Computed values

## Sc₃Rh₂In₃ (space group P6̄2m), iridium substituting for rhodium, 1/6 substitution
HSE06 results
substitution energy: 0.13 eV

## Ga5NPAs3 (space group Imm2), S substituting for N, 1 in 5
HSE06 results
remark: doubtful: it includes the strain energy of another functional's geometry
substitution energy: -2.24 eV

## Co3NiAs3S5 (space group R3), Cu substituting for Co, 1 in 6
r2SCAN results
substitution energy: 0.77 eV

## cubic CsYbBr₃ (space group Pm3̄m), iodine substituting for bromine, 1/24 substitution
SOGGA11 results
substitution energy: 0.67 eV

## Hf₆N₂O (space group P3̄1m), phosphorus substituting for nitrogen, 1/6 substitution
PET-OMat-S (machine-learned potential) results
substitution energy: 2.38 eV

## AuSnSbTe₃ (space group P2₁/m), bismuth substituting for tellurium (next to 3 Au, 1 Sb and 2 Sn), 1/12 substitution
MACE-MPA-0 (machine-learned potential) results
substitution energy: 0.27 eV

## Sr3Lu4O9 (space group R3), Ti substituting for Lu (site 3 of 4), 1 in 8
HSE06 results
substitution energy: 1.75 eV

## chalcopyrite CdGeAs₂ (space group I4̄2d), iridium substituting for germanium, 1/8 substitution
LDA results
remark: doubtful: it includes the strain energy of another functional's geometry
substitution energy: 1.55 eV

## Cu2CoGeS4 (space group I-42m), B substituting for Ge, 1 in 4
r2SCAN+rVV10 results
remark: not the ground state; doubtful: it includes the strain energy of another functional's geometry
substitution energy: 0.28 eV

## Ag₃VTe₄ (space group Pmn2₁), iodine substituting for tellurium (site 3 of 3), 1/16 substitution
r2SCAN+D3(BJ) results
remark: doubtful: it includes the strain energy of another functional's geometry
substitution energy: -0.59 eV

## L12 VPd₃, beryllium substituting for palladium, 1/24 substitution
PBEsol results
substitution energy: 0.20 eV

## 2H-MoTe₂, phosphorus substituting for molybdenum, 1/8 substitution
PET-OMat-S (machine-learned potential) results
remark: doubtful: it includes the strain energy of another functional's geometry
substitution energy: 2.50 eV

## SrIr₅Zn₇ (space group C2), gallium substituting for zinc (next to 4 Ir and 6 Zn), 1/14 substitution
HSE06 results
substitution energy: -0.47 eV

## CdHgZn₂Te₄ (space group Cm), bismuth substituting for mercury, 1/4 substitution
optB88-vdW results
remark: doubtful: it includes the strain energy of another functional's geometry
substitution energy: 1.00 eV

## TiWCoPt (space group Pmmm), scandium substituting for titanium, 1/8 substitution
SevenNet-0 (machine-learned potential) results
remark: doubtful: it relaxed to a cell whose proportions differ from the given one's by over 8%
substitution energy: 0.30 eV

## FrScSe₂ (space group P6₃/mmc), radium substituting for francium, 1/8 substitution
BEEF-vdW results
remark: doubtful: it includes the strain energy of another functional's geometry
substitution energy: -0.16 eV